With r²SCAN, we obtain for the (100) surface of TiTa6W5 (space group Immm) a γ_surf of 2.92 J m⁻².
Calculations on an interstitial Cu atom (Cu_{i}) in Co3Pt5 (space group Cmmm, No. 65) with r²SCAN (remark: with one Co atom pushed out of its site) yield a relaxation volume Ω_rel of an interstitial copper atom of 12.9 Å^3.
Calculations on Hg7Cd24PdTe32 (space group Cmm2, No. 35) with r²SCAN+rVV10 yield a compression modulus of 43 GPa.
Calculations on CaAu2In (space group Fm-3m, No. 225) with r²SCAN+rVV10 yield a modulus of elasticity in shear of 22 GPa and an E-modulus of 60 GPa.